DFT results

crystal & symmetry & case & method & remark & result \\
\hline
Pb6ZnSe7 & I4/mmm, no. 139 & - & SevenNet-0 (machine-learned potential) & - & c44 7.77 GPa; νH 0.292; longitudinal wave velocity of the polycrystalline aggregate 2.727 km/s; transverse wave speed cT in a polycrystalline solid 1.478 km/s; Debye temperature (elastic) 159.7 K \\
In2CuGa3O6 & C2/m, no. 12 & +3% isotropic strain within the (001) plane & r²SCAN & - & theoretical bandgap 0.0 eV \\
Ga2AlB2N5 & Imm2 & - & SCAN & doubtful: it includes the strain energy of another functional's geometry & ΔEf -0.9 eV/atom \\
Fe2PtPd & P4/mmm & +2.4% biaxial strain in the (001) plane & r²SCAN & - & near-Fermi-level density of states (DOS, window half-width ≈ 0.2 eV) 0.682 states/eV per atom; Fermi-surface average of vF 4.184 10⁵ m/s; spin polarization near the Fermi level -67.12 %; maximum atom-resolved spin moment 3.327 μ_B; strain energy Es 13.61 meV per atom; avg. in-plane stress (+ = tension) 6.130 GPa \\
Ge2Te3 & R-3m, no. 166 & - & vdW-DF3-opt1 & - & near-Fermi-level density of states (DOS, window half-width ≈ 0.2 eV) 0.595 states/eV per atom \\
ZrAgAl & P-6m2, no. 187 & +0.75% [0001] uniaxial strain & SOGGA & - & lowest optical-branch frequency at the BZ center (negative for an imaginary mode) 109.0 cm-1 \\
Ti3Mo3AgCu & R3, no. 146 & - & N12 & - & near-Fermi-level density of states (DOS, window half-width ≈ 0.2 eV) 1.099 states/eV per atom \\
Zr4InGa & I422, no. 97 & - & r²SCAN & - & near-Fermi-level density of states (DOS, window half-width ≈ 0.2 eV) 0.939 states/eV per atom; free-carrier plasma energy averaged over all directions 3.792 eV; in-plane Drude plasma frequency 3.284 eV; intraband plasma frequency ωp (E ∥ c) 4.645 eV; bulk resistivity × MFP, directional mean 13.49 10⁻¹⁶ Ω m²; ρλ perpendicular to the c-axis 16.46 10⁻¹⁶ Ω m² \\
Si3C & C2/m, no. 12 & -0.75% isotropic strain within the (001) plane & r²SCAN-L & - & near-Fermi-level density of states (DOS, window half-width ≈ 0.2 eV) 0.242 states/eV per atom \\
RbKAuAs & P21/m & - & r²SCAN & - & length of lattice vector a 6.232 Å; unit cell dimension b 6.374 Å; lattice parameter c 6.564 Å; mass density 5.269 g/cm^3; nearest-neighbor distance averaged over all atoms 2.974 Å; interaxial angle β in the conventional cell 106.6 deg \\
NaLi2AgI4 & I-42m & -1.5% uniaxial strain along [110] & optB88-vdW & - & V/N 36 A^3/atom \\
CaNiRuSi2 & I-4m2, no. 119 & - & WC & - & near-Fermi-level density of states (DOS, window half-width ≈ 0.2 eV) 0.385 states/eV per atom \\